DFT results

| Formula | Space group | Functional | Remark | Result |
|---|---|---|---|---|
| ScSeF | C2/m | rev-vdW-DF2 | - | polycrystalline shear modulus in the Voigt-Reuss-Hill approximation 25.70 GPa; Young's modulus E in the Hill approximation 68.93 GPa; Hill-averaged Poisson ratio 0.341; directionally averaged hole effective mass (harmonic mean) 0.735 m_e |
| MoSnPtTe₆ | Cm | MACE-MPA-0 (machine-learned potential) | - | polycrystalline shear modulus in the Voigt-Reuss-Hill approximation 13.32 GPa; Young's modulus E in the Hill approximation 35.16 GPa; Hill-averaged Poisson ratio 0.320; longitudinal acoustic velocity (polycrystalline average) 2.588 km/s; shear sound speed (polycrystalline) 1.333 km/s; elastic Debye temperature θD 144.8 K |
| ErLi₂Au₃ | P4/mmm | SevenNet-l3i5 (machine-learned potential) | not the ground state | polycrystalline shear modulus in the Voigt-Reuss-Hill approximation 17.88 GPa; Young's modulus E in the Hill approximation 49.12 GPa; elastic stiffness constant C11 72.17 GPa; elastic stiffness constant C12 52.27 GPa; elastic stiffness constant C13 63.70 GPa; elastic stiffness constant C33 103.1 GPa |
| Ti2MnRh2NiGa2 | P-4m2 | PET-OMat-S (machine-learned potential) | - | polycrystalline shear modulus in the Voigt-Reuss-Hill approximation 69.92 GPa; Young's modulus E in the Hill approximation 185.8 GPa; elastic stiffness constant C11 290.7 GPa; elastic stiffness constant C12 103.9 GPa; elastic stiffness constant C13 151.7 GPa; elastic stiffness constant C33 231.2 GPa |
| Mg2Zn2S3Te | R3m | PBEsol | - | polycrystalline shear modulus in the Voigt-Reuss-Hill approximation 17.34 GPa; Young's modulus E in the Hill approximation 47.24 GPa; elastic stiffness constant C11 90.48 GPa; elastic stiffness constant C12 40.55 GPa; elastic stiffness constant C13 36.07 GPa |
| V4C2SnGe | P-6m2 | PBEsol | - | polycrystalline shear modulus in the Voigt-Reuss-Hill approximation 100.6 GPa; Young's modulus E in the Hill approximation 255.4 GPa; elastic stiffness constant C11 303.6 GPa; elastic stiffness constant C12 118.0 GPa; elastic stiffness constant C13 129.6 GPa; elastic stiffness constant C33 301.4 GPa |
| MnNi₅Fe₂ | I4/mmm | PET-OMat-S (machine-learned potential) | - | polycrystalline shear modulus in the Voigt-Reuss-Hill approximation 85.05 GPa; Young's modulus E in the Hill approximation 218.5 GPa; elastic stiffness constant C11 219.4 GPa; elastic stiffness constant C12 132.3 GPa; elastic stiffness constant C13 141.3 GPa; elastic stiffness constant C33 261.3 GPa |
| Hf₂GaAl₃ | R-3m | BEEF-vdW | - | polycrystalline shear modulus in the Voigt-Reuss-Hill approximation 92.29 GPa; Young's modulus E in the Hill approximation 220.8 GPa; elastic stiffness constant C11 243.1 GPa; elastic stiffness constant C12 59.03 GPa; elastic stiffness constant C13 61.88 GPa; elastic stiffness constant C33 239.6 GPa |
| BiNbO₄ | P2/c | SevenNet-0 (machine-learned potential) | - | polycrystalline shear modulus in the Voigt-Reuss-Hill approximation 35.81 GPa; Young's modulus E in the Hill approximation 93.43 GPa; Hill-averaged Poisson ratio 0.304; longitudinal acoustic velocity (polycrystalline average) 4.190 km/s; shear sound speed (polycrystalline) 2.221 km/s; elastic Debye temperature θD 307.0 K |
| Tl₂O₆BrCl | R3m | BLYP | - | polycrystalline shear modulus in the Voigt-Reuss-Hill approximation 5.98 GPa; Young's modulus E in the Hill approximation 15.52 GPa; elastic stiffness constant C11 32.08 GPa; elastic stiffness constant C12 14.76 GPa; elastic stiffness constant C13 9.35 GPa |
| Zn₂CdTe₃ | Cmc2₁ | SevenNet-0+D3(BJ) (machine-learned potential) | - | polycrystalline shear modulus in the Voigt-Reuss-Hill approximation 12.05 GPa; Young's modulus E in the Hill approximation 33.19 GPa; Hill-averaged Poisson ratio 0.377; longitudinal acoustic velocity (polycrystalline average) 3.263 km/s; shear sound speed (polycrystalline) 1.449 km/s; elastic Debye temperature θD 156.4 K |
| Mn₅AlSi₄ | P4/mmm | PET-OMat-S (machine-learned potential) | doubtful: it relaxed to a cell whose proportions differ from the given one's by over 8% | polycrystalline shear modulus in the Voigt-Reuss-Hill approximation 54.55 GPa; Young's modulus E in the Hill approximation 147.8 GPa; elastic stiffness constant C11 223.8 GPa; elastic stiffness constant C12 158.3 GPa; elastic stiffness constant C13 151.8 GPa; elastic stiffness constant C33 177.7 GPa |